Simulation summary

Crystal; Space group; Case; Theory; Result
Li6MgCl8 Suzuki phase; -; -; HSE06; average volume per atom 18.1 Å³ per atom
cubic BeCl2; I-43m; -; PBE0; "high-frequency dielectric constant ε∞ 2.29; lowest optical phonon frequency at Γ 77 cm^-1; highest Γ-point phonon frequency including LO–TO splitting 650 cm^-1"
Cs3ReO5; P212121; (001) surface; r²SCAN; valence band maximum below the vacuum level 3.69 eV
orthorhombic HgSnSe3; C222; -; HSE06; calculated minimum direct energy gap 1.12 eV